Computed values

Calculations on Nb2CuAl [Pmmm] ((001) in-plane biaxial strain of -0.5%) with LDA yield a D(E) averaged from about 0.2 eV below to about 0.2 eV above E_F of 0.647 states/eV per atom. Calculations on Pb2InAsO6 [P4/mmm] (cell parameters taken from Pb2InNbO6) with PBE yield a D(E) averaged from about 0.2 eV below to about 0.2 eV above E_F of 0.049 states/eV per atom. With PBE+D3(BJ), we obtain for Mg2CuHgO4 [R3m] a mass density of 7.396 g/cm^3, an average nearest-neighbour interatomic distance of 2.134 Å, a length of lattice vector a of 3.049 Å, a c-axis lattice parameter of 31.52 Å and a mean distance between the copper site and the 6 closest atoms of 2.103 Å. With r²SCAN+rVV10, we obtain for 2H-SiC [P63mc] (from an initial WZ structure) (remark: doubtful: it includes the strain energy of another functional's geometry) a relative total energy (P3m1 phase taken as zero) of 4.06 meV atom⁻¹. Calculations on LiPO2 [P3m1] with PBE+D3(BJ) yield a cell volume per atom of 12 Å^3/atom. With LAK, we obtain for Co3Pt2Cu3 [P4mm] (shear strain of +5.4% between the [001] and [110] directions) a magnetic moment per atom of 0.8 μB/atom. Calculations on SnGe3Si8 [P3m1] (+2.4% biaxial strain in the (0001) plane, other dimensions held) with GFN1-xTB (tight binding) yield an E(ε) − E(0) of 14.04 meV atom⁻¹ and an average in-plane stress (σ_xx + σ_yy)/2 (tensile > 0) of 3.698 GPa. Calculations on TiGe2O6 [C2] (-3% uniaxial strain parallel to [001]) with PET-MAD-S 1.6 (machine-learned potential) yield a cell volume per atom of 15 Å^3/atom. Calculations on Cd2ZnTe3 [I-4m2] with PET-OMAD-S+D3(BJ) (machine-learned potential) yield a cell volume per atom of 31 Å^3/atom. Calculations on Ba2ZrTiO6 [P4/mmm] with PBE yield a cell volume per atom of 14 Å^3/atom. Calculations on Cs2Pb2Cl3Br3 [P4mm] with PBEsol yield an enthalpy of formation of -1.5 eV per atom. Calculations on ScPb2TaSe6 [Fm-3m] with MACE-MPA-0 (machine-learned potential) yield a min. optical phonon freq. at Γ (imag. as negative) of -101.5 cm^-1.